Simulation summary

## NbW2B (space group P42/n), (110) surface
r2SCAN results
surface energy γ: 2.83 J/m^2